Au$_{5}$Bi$_{4}$Cu (I4, No. 79) was studied in DFT-PBEsol (remark: without LO-TO splitting), where its highest zone-center phonon frequency equals 188 cm⁻¹.
Within r²SCAN+D3(BJ), the (010) surface plane of ordered Ga$_{0.25}$Al$_{0.75}$P$_{0.5}$Sb$_{0.5}$ (Cm, No. 8) (slab thickness = 4.1 Å) is found to have an ionization potential of 5.7 eV.